1. Ti2CN (Imm2): DFT (LDA) (remark: doubtful) density of states within about 0.4 eV of the Fermi level 0.617 states/eV per atom
2. LiMg7 (P-6m2), Zr_{Li}, 11.1% Zr doping: DFT-PBEsol density of states within about 0.4 eV of the Fermi level 0.409 states/eV per atom
3. ordered Sn0.2Ge0.2Si0.6 (R3m), P_{Si} (site 2 of 6), site fraction 1/18: r²SCAN+SOC (remark: doubtful) density of states within about 0.4 eV of the Fermi level 0.130 states/eV per atom
4. Nb2TaCN2 (I4mm): DFT-PBEsol density of states within about 0.4 eV of the Fermi level 0.419 states/eV per atom